Calculations on Pb2Sb2Te5 (space group P-3m1) with DFT-r2SCAN (remark: the doped crystal may be unstable) yield a r2SCAN λep at 0.05 e⁻/atom doping of 0.53, a logarithmic average phonon frequency ω_log at a doping of 0.05 electrons per atom in r2SCAN of 7.6 meV, a r2SCAN-based critical temperature for superconductivity in anisotropic theory under n-type doping of 0.05 electrons per atom of 1.2 K and a r2SCAN superconducting Tc for n-type doping of 0.05 electrons/atom of 1.1 K. Calculations on SnSb2Te4 (space group R-3m) with DFT-r2SCAN yield a r2SCAN λep at 0.05 e⁻/atom doping of 0.76, a logarithmic average phonon frequency ω_log at a doping of 0.05 electrons per atom in r2SCAN of 7.6 meV, a r2SCAN-based critical temperature for superconductivity in anisotropic theory under n-type doping of 0.05 electrons per atom of 3.8 K and a r2SCAN superconducting Tc for n-type doping of 0.05 electrons/atom of 3.6 K.